Simulation summary

[r2SCAN+rVV10] TcOCl2 (Immm): calculated layer band gap = 0.00 eV
[r²SCAN] (001)-oriented Gd2ZnO4 surface (C2/m), O termination above Gd, from the bulk band edges: electron affinity = 2.67 eV